Calculated properties

amorphous InGaZnO4 generated with a cooling rate of 270 K/ps, O atom (bonded to 2 In, 1 Ga and 1 Zn; 3.34 Å from the defect) at an O vacancy (charge 0; the missing O was bonded to 3 In and 1 Ga; nearest metals In at 1.5 Å, In at 2.1 Å, In at 2.4 Å, Ga at 2.8 Å and In at 3.7 Å) by r²SCAN (remark: not checked against measurements; a learned potential made the glass; with the core hole its sign may differ) => initial-state O 1s core-level binding energy shift relative to the O average in the defect-free film 1.02 eV, defect-induced initial-state shift in the O 1s binding energy of the same atom 0.10 eV